First-principles data

According to DFT-HSE06, a nitrogen–copper defect pair (N_O–Cu_i) in alpha-quartz SiO2 (charge -1, spin 1/2, about C1 symmetry, nucleus: O with 2 Si at 1.60 to 1.71 Å, 2.74 Å from the atom with the most spin) (remark: this charge is never the stable one) has a ¹⁷O principal hyperfine coupling constant (smallest in magnitude) of -74.4 MHz, a ¹⁷O principal hyperfine coupling constant (middle by magnitude) of -75.6 MHz, a ¹⁷O principal hyperfine coupling constant (largest in magnitude) of -140 MHz and an A_iso^core(¹⁷O) of 16.8 MHz.

According to DFT-HSE06, a hafnium self-interstitial (Hf_i) in baddeleyite-type HfO2 (charge +3, spin 1/2, about C1 symmetry, nucleus: O with 3 Hf at 2.00 to 2.08 Å, 3.98 Å from the atom with the most spin) has a ¹⁷O principal hyperfine coupling constant (smallest in magnitude) of 1.48 MHz, a ¹⁷O principal hyperfine coupling constant (middle by magnitude) of 1.89 MHz, a ¹⁷O principal hyperfine coupling constant (largest in magnitude) of -6.50 MHz and an A_iso^core(¹⁷O) of 1.67 MHz.

At the DFT-HSE06 level, a hydrogen–hydrogen defect pair (H_i–H_i) in hexagonal La2O3 (charge -1, spin 1/2, about C2 symmetry, nucleus: O with 4 La at 2.30 to 2.43 Å and 2 H at 2.46 to 2.55 Å, 2.46 Å from the atom with the most spin, mean of 2 alike) (remark: this charge is never the stable one) shows a ¹⁷O principal hyperfine coupling constant (smallest in magnitude) of -3.10 MHz, a ¹⁷O principal hyperfine coupling constant (middle by magnitude) of -3.26 MHz, a ¹⁷O principal hyperfine coupling constant (largest in magnitude) of -30.6 MHz and an A_iso^core(¹⁷O) of 7.74 MHz.

According to DFT-HSE06, an oxygen self-interstitial (O_i) in InGaZnO4 [#10] (Ga and Zn ordered in rows, charge +1, spin 1/2, about Cs symmetry, nucleus: O with 1 O at 1.31 Å and 2 In at 2.27 Å, part of the defect, 1.31 Å from the atom with the most spin) (remark: the state is in doubt) has a ¹⁷O principal hyperfine coupling constant (smallest in magnitude) of 41.0 MHz, a ¹⁷O principal hyperfine coupling constant (middle by magnitude) of 44.4 MHz, a ¹⁷O principal hyperfine coupling constant (largest in magnitude) of -188 MHz and an A_iso^core(¹⁷O) of 62.7 MHz.

According to DFT-HSE06, a missing oxygen atom (v_O) in monoclinic Ga2O3 (charge +1, spin 1/2, on the O site with 3 Ga at a mean 1.91 Å, about Cs symmetry, nucleus: O with 3 Ga at 1.83 to 1.96 Å, 3.23 Å from the atom with the most spin, mean of 2 alike) (remark: this charge is never the stable one) has a ¹⁷O principal hyperfine coupling constant (smallest in magnitude) of -10.5 MHz, a ¹⁷O principal hyperfine coupling constant (middle by magnitude) of -10.6 MHz, a ¹⁷O principal hyperfine coupling constant (largest in magnitude) of -16.1 MHz and an A_iso^core(¹⁷O) of 1.19 MHz.

At the DFT-HSE06 level, a missing aluminum atom (v_Al) in α-Al2O3 (charge +3, spin 2, about C1 symmetry, nucleus: O with 4 Al at 1.86 to 1.97 Å, 2.33 Å from the atom with the most spin) (remark: a lower, rearranged state exists; the state is in doubt; the ground state is unsure) shows a ¹⁷O principal hyperfine coupling constant (smallest in magnitude) of -0.86 MHz, a ¹⁷O principal hyperfine coupling constant (middle by magnitude) of -0.91 MHz, a ¹⁷O principal hyperfine coupling constant (largest in magnitude) of -14.9 MHz and an A_iso^core(¹⁷O) of 3.79 MHz.

At the DFT-HSE06 level, a vacancy–vacancy defect pair (v_O–v_Sr) in tetragonal SrTiO3 [#140] (charge +1, spin 1/2, on the O site with 4 Sr and 2 Ti at a mean 2.49 Å, about C1 symmetry, nucleus: O with 2 Ti at 1.93 to 2.30 Å and 3 Sr at 2.58 to 2.94 Å, with the most spin, mean of 2 alike) (remark: this charge is never the stable one; some of the distortion may be the host's own) shows a ¹⁷O principal hyperfine coupling constant (smallest in magnitude) of 27.4 MHz, a ¹⁷O principal hyperfine coupling constant (middle by magnitude) of 29.3 MHz, a ¹⁷O principal hyperfine coupling constant (largest in magnitude) of -200 MHz and an A_iso^core(¹⁷O) of 66.8 MHz.

According to DFT-HSE06, a carbon substitutional on oxygen (C_O) in ordered Hf0.5Zr0.5O2 [#7] (polar orthorhombic phase, Hf and Zr in alternate (001) planes, charge +3, spin 1/2, on the O site with 2 Hf and 2 Zr at a mean 2.19 Å, about C1 symmetry, nucleus: O with 2 Zr at 2.12 to 2.30 Å and 2 Hf at 2.12 to 2.33 Å, 2.76 Å from the atom with the most spin) has a ¹⁷O principal hyperfine coupling constant (smallest in magnitude) of -7.99 MHz, a ¹⁷O principal hyperfine coupling constant (middle by magnitude) of -8.24 MHz, a ¹⁷O principal hyperfine coupling constant (largest in magnitude) of -21.9 MHz and an A_iso^core(¹⁷O) of 3.32 MHz.